Formula  Space group  System  Theory  Remark  Result
rhombohedral KV(SO4)2  No. 148  -  r2SCAN+U  -  single-axis rms displacement u_rms (K, 298 K) 0.164 angstrom; single-axis rms displacement u_rms (V, 298 K) 0.093 angstrom; single-axis rms displacement u_rms (S, 298 K) 0.094 angstrom; single-axis rms displacement u_rms (O, 298 K) 0.118 angstrom
tetragonal GdScSi  No. 139  -  r²SCAN  without LO-TO splitting  highest optical phonon frequency at Γ 281 cm-1
tetragonal Sc4TiN4  No. 87  -  r²SCAN  -  Sc-projected mean phonon frequency 282 cm-1; Ti-projected mean phonon frequency 241 cm-1; N-projected mean phonon frequency 471 cm-1
monoclinic Bi3ScSe6  No. 11  electron transport  HSE06 + spin-orbit coupling  -  peak τ-scaled power factor σS²/τ at 300 K 6.7 ×10¹⁰ W/(m K² s); peak τ-scaled power factor σS²/τ at 600 K 11 ×10¹⁰ W/(m K² s); peak τ-scaled power factor σS²/τ at 900 K 13 ×10¹⁰ W/(m K² s)
hexagonal CdTe  No. 181  -  HSE06 + spin-orbit coupling  -  undoped Seebeck coefficient at 600 K -416 μV K⁻¹; undoped Seebeck coefficient at 900 K -280 μV K⁻¹
monoclinic Ag2IrF8  No. 12  -  r2SCAN+rVV10  has imaginary modes  most negative vibrational frequency of the lattice -65 cm-1
tetragonal Sr2Ca2Bi2O  No. 139  -  r2SCAN+rVV10  -  mean Sr on-site force constant 62 N/m; mean Ca on-site force constant 89 N/m; mean Bi on-site force constant 78 N/m; mean O on-site force constant 77 N/m
sillimanite (Al2SiO5)  Pnma  at 600 K  r²SCAN  -  median group velocity vg of the heat carriers in the direction of maximum thermal conductivity 3.6 km/s; median lifetime of the phonons responsible for heat conduction along the easiest heat-flow direction 2.9 ps
trigonal ErCrTeO6  No. 163  -  r2SCAN+U  without LO-TO splitting  highest optical phonon frequency at Γ 748 cm-1
chalcopyrite CuBS2  -  at 600 K  r²SCAN  -  phonon frequency at which cumulative κ_lat reaches 50% of the total 56 cm-1; phonon frequency at which cumulative κ_lat reaches 90% of the total 209 cm-1
antiperovskite Er3AlC  -  electron transport  r2SCAN + spin-orbit coupling  The undoped crystal's own electrons and holes change the coefficient by 10 μV/K or more up to 10²⁰ per cm³ at 300 K, up to 10²⁰ at 600 K and up to 10²¹ at 900 K, and the second set's often at heavier doping and lower temperature too. Those values hang on the overlap, and on giving electrons and holes the same relaxation time. r2SCAN can close a real gap. In the DFT code and without spin-orbit coupling, HSE06 gives these bands no gap  Seebeck coefficient S at T = 600 K and doping concentration 1e+18 cm⁻³ -33 μV K⁻¹; Seebeck coefficient S at T = 600 K and doping concentration 1e+19 cm⁻³ -34 μV K⁻¹; Seebeck coefficient S at T = 600 K and doping concentration 1e+20 cm⁻³ -46 μV K⁻¹; Seebeck coefficient S at T = 600 K and doping concentration 1e+21 cm⁻³ -59 μV K⁻¹
CuPtO2  Pmna  -  r²SCAN  -  formation energy -0.67 eV atom⁻¹
cubic Ca8N4Se  No. 216  at 300 K  r²SCAN  -  frequency ω at which the normalized cumulative κL of 100 nm grains reaches 50% 47 cm-1; frequency ω at which the normalized cumulative κL of 100 nm grains reaches 90% 173 cm-1
monoclinic Sn5O6  No. 14  electron transport  HSE06 + spin-orbit coupling  -  peak τ-scaled power factor σS²/τ at 300 K 8.0 ×10¹⁰ W/(m K² s); peak τ-scaled power factor σS²/τ at 600 K 21 ×10¹⁰ W/(m K² s); peak τ-scaled power factor σS²/τ at 900 K 35 ×10¹⁰ W/(m K² s)
calcite-type GaBO3  R-3c  -  r²SCAN  -  single-axis rms displacement u_rms (Ga, 0 K) 0.035 angstrom; single-axis rms displacement u_rms (B, 0 K) 0.049 angstrom; single-axis rms displacement u_rms (O, 0 K) 0.050 angstrom
pyrite-type CdSe2  No. 205  -  r2SCAN+rVV10  -  energy above the convex hull 18 meV atom⁻¹; crystal binding energy relative to isolated atoms 2.71 eV atom⁻¹; mass density 6.14 g/cc